DFT results

Calculations on cubic perovskite NbBaO3 with PET-OMAD-S (machine-learned potential) yield a bulk modulus of 178 GPa.

With SevenNet-l3i5 (machine-learned potential), we obtain for CrTi4N5 [No. 87] a bulk modulus of 254 GPa.

Calculations on Ta3Si5C8 [No. 81] with PET-OMAD-S (machine-learned potential) yield a bulk modulus of 200 GPa.

With PET-OMAD-S (machine-learned potential), we obtain for HfVSi4 [Amm2] a bulk modulus of 146 GPa.

With rSCAN, we obtain for L12 Pt3Ti [No. 221] a bulk modulus of 258 GPa.

With SevenNet-l3i5 (machine-learned potential), we obtain for AlRbSiO4 [No. 173] a bulk modulus of 62 GPa.

Calculations on CuPtCoTi [No. 47] with MACE-MPA-0 (machine-learned potential) yield a bulk modulus of 201 GPa.

With SevenNet-l3i5 (machine-learned potential), we obtain for Al3InGaN5 [R3m] a bulk modulus of 240 GPa.

Calculations on YGdN2 [No. 187] with PET-OMat-S (machine-learned potential) yield a bulk modulus of 124 GPa.

Calculations on CrTaN2 [No. 187] with PET-OMat-S (machine-learned potential) (remark: not the ground state) yield a bulk modulus of 266 GPa.

Calculations on ScYSi [No. 139] with PET-OMat-S (machine-learned potential) yield a bulk modulus of 70 GPa.

Calculations on zinc-blende GaSb [F-43m] with AM05 yield a bulk modulus of 49 GPa. Experiment gives it a bulk modulus of 56 GPa (zincblende).

With MACE-MPA-0 (machine-learned potential), we obtain for RuNb [No. 123] a bulk modulus of 203 GPa.

With optB88-vdW, we obtain for SrCa3 [No. 221] a bulk modulus of 15 GPa.

Calculations on Ti2HfSr3O9 [No. 164] with MACE-MPA-0 (machine-learned potential) yield a bulk modulus of 167 GPa.

With SevenNet-l3i5+D3(BJ) (machine-learned potential), we obtain for TiSnS4 [No. 164] a bulk modulus of 48 GPa.

With DFT-PBEsol, we obtain for fcc aluminum a bulk modulus of 83 GPa. In the lab, it shows a bulk modulus of 72 GPa (approximate value).

Calculations on CdHgSe2 [No. 156] with DFT-PBEsol yield a bulk modulus of 51 GPa.

With SevenNet-l3i5 (machine-learned potential), we obtain for Sc3In5N8 [No. 111] a bulk modulus of 126 GPa.

Calculations on Sn5Ge4Si [No. 8] with DFT (LDA) yield a bulk modulus of 57 GPa.

Calculations on MoWN2 [No. 164] with PET-OMat-S (machine-learned potential) yield a bulk modulus of 351 GPa.

Calculations on GaAlScN3 [No. 8] with SevenNet-l3i5 (machine-learned potential) yield a bulk modulus of 162 GPa.

Calculations on Al2GaScN4 [No. 99] with DFT-PBE yield a bulk modulus of 213 GPa.

With PET-OMat-S (machine-learned potential), we obtain for Al2CoTi [No. 31] a bulk modulus of 127 GPa.